Crystal & Symmetry & System & Theory & Result \\
\hline
paracelsian-type SrGa$_2$Si$_2$O$_8$ & - & 600 K & DFT (r2SCAN) & cubic anharmonicity of the forces at classical thermal amplitudes as a percentage of the harmonic term 20; percent of heat-carrying phonon scattering due to four-phonon processes 17; percentage of lattice thermal conductivity from wave-like tunnelling 30 \\
ZnCrRhO$_4$ & Imma & 300 K & r²SCAN+U & cubic anharmonicity of the forces at classical thermal amplitudes as a percentage of the harmonic term 15; percent of heat-carrying phonon scattering due to four-phonon processes 4; percentage of lattice thermal conductivity from wave-like tunnelling 0.00 \\
In4SnSe8 & R3m & at 600 K & r²SCAN+rVV10 & cubic anharmonicity of the forces at classical thermal amplitudes as a percentage of the harmonic term 28; percent of heat-carrying phonon scattering due to four-phonon processes 18; percentage of lattice thermal conductivity from wave-like tunnelling 23 \\
Ba$_2$MgMoO$_6$ & Fm$\bar{3}$m & 300 K & DFT (r2SCAN) & cubic anharmonicity of the forces at classical thermal amplitudes as a percentage of the harmonic term 15; percent of heat-carrying phonon scattering due to four-phonon processes 6; percentage of lattice thermal conductivity from wave-like tunnelling 4 \\
Cu$_3$TeS$_3$Cl & R3m & 300 K & DFT (r2SCAN) & cubic anharmonicity of the forces at classical thermal amplitudes as a percentage of the harmonic term 26; percent of heat-carrying phonon scattering due to four-phonon processes 32; percentage of lattice thermal conductivity from wave-like tunnelling 11 \\
Ag2Ga2Te3S & C2 & at 300 K & r²SCAN+rVV10 & cubic anharmonicity of the forces at classical thermal amplitudes as a percentage of the harmonic term 23; percent of heat-carrying phonon scattering due to four-phonon processes 28; percentage of lattice thermal conductivity from wave-like tunnelling 13 \\
Ru$_2$ZrSi & Fm$\bar{3}$m & 600 K & DFT (r2SCAN) & cubic anharmonicity of the forces at classical thermal amplitudes as a percentage of the harmonic term 14; percent of heat-carrying phonon scattering due to four-phonon processes 13; percentage of lattice thermal conductivity from wave-like tunnelling 3 \\
HfZr$_3$O$_8$ & P1 & 300 K & DFT (r2SCAN) & cubic anharmonicity of the forces at classical thermal amplitudes as a percentage of the harmonic term 12; percent of heat-carrying phonon scattering due to four-phonon processes 3; percentage of lattice thermal conductivity from wave-like tunnelling 6 \\
NaLuS$_2$ (sodium lutetium sulfide) & R$\bar{3}$m & 600 K & DFT (r2SCAN) & cubic anharmonicity of the forces at classical thermal amplitudes as a percentage of the harmonic term 27; percent of heat-carrying phonon scattering due to four-phonon processes 16; percentage of lattice thermal conductivity from wave-like tunnelling 6 \\
PrY$_3$S$_6$ & P2$_1$/m & 300 K & DFT (r2SCAN) & cubic anharmonicity of the forces at classical thermal amplitudes as a percentage of the harmonic term 17; percent of heat-carrying phonon scattering due to four-phonon processes 4; percentage of lattice thermal conductivity from wave-like tunnelling 7 \\
YAg$_2$InO$_4$ & P$\bar{3}$m1 & 300 K & DFT (r2SCAN) & cubic anharmonicity of the forces at classical thermal amplitudes as a percentage of the harmonic term 20; percent of heat-carrying phonon scattering due to four-phonon processes 18; percentage of lattice thermal conductivity from wave-like tunnelling 1 \\
beta-lithium metatitanate & C2/c & 300 K & DFT (r2SCAN) & cubic anharmonicity of the forces at classical thermal amplitudes as a percentage of the harmonic term 15; percent of heat-carrying phonon scattering due to four-phonon processes 22 \\
CuF$_3$ (copper(III) fluoride) & P6$_3$22 & 600 K & DFT (r2SCAN) & cubic anharmonicity of the forces at classical thermal amplitudes as a percentage of the harmonic term 25; percent of heat-carrying phonon scattering due to four-phonon processes 11; percentage of lattice thermal conductivity from wave-like tunnelling 5 \\
Sr2Bi2O5 & P21/m & at 300 K & DFT (r2SCAN) & cubic anharmonicity of the forces at classical thermal amplitudes as a percentage of the harmonic term 19; percent of heat-carrying phonon scattering due to four-phonon processes 6; percentage of lattice thermal conductivity from wave-like tunnelling 7 \\
half-Heusler YPdSb & F-43m & at 300 K & DFT (r2SCAN) & cubic anharmonicity of the forces at classical thermal amplitudes as a percentage of the harmonic term 16; percent of heat-carrying phonon scattering due to four-phonon processes 10; percentage of lattice thermal conductivity from wave-like tunnelling 1 \\
ZnBeSe$_2$ & I$\bar{4}$2d & 300 K & DFT (r2SCAN) & cubic anharmonicity of the forces at classical thermal amplitudes as a percentage of the harmonic term 18; percent of heat-carrying phonon scattering due to four-phonon processes 8; percentage of lattice thermal conductivity from wave-like tunnelling 1 \\